one-shot HSE06 on r2SCAN+rVV10 orbitals and geometries gives a free-standing (100) film of 6 cation layers cut from polar orthorhombic (Pca21) Hf0.5Zr0.5O2 (polar axis c, Hf and Zr in alternate planes, 1×2 cell, bare, doped with 1 La for Hf and 1 F for O per 51 Å² cell, dopants in the second cation layer at the face with the lower vacuum level before doping) (remark: not checked against measurements) a solution energy (taking up hexagonal La2O3 and HF and giving off monoclinic HfO2 and H2O) of -0.719 eV per La. LDA on r2SCAN+rVV10 geometries predicts that a free-standing ZrO₂ slab (parent phase: polar orthorhombic Pca21, orientation: (111), cation layers: 6) (polar axis c, with 1 × (OH⁻ added on the positive face and H⁺ added on the negative face), doped with 1 La for Zr and 1 interstitial H per 46 Å² cell, dopants in the outermost cation layer at the polarization's positive face) (remark: not checked against measurements) has a solution energy (taking up hexagonal La2O3 and H2O and giving off monoclinic ZrO2) of -2.404 eV per La. LDA on r2SCAN+rVV10 geometries gives an isolated slab with 6 metal-atom layers built from bulk antipolar Pbca HfO₂ in the (001) orientation (indexed on a 10.0 × 5.2 × 5.0 Å cell, bare, doped with 1 La for Hf and 1 interstitial H per 52 Å² cell, dopants in the second cation layer) (remark: not checked against measurements; includes a move of the H to the surface) a solution energy (taking up hexagonal La2O3 and H2O and giving off monoclinic HfO2) of -0.826 eV per La and a change on doping in the vacuum-level step (face near the dopants minus far face) of -0.94 eV.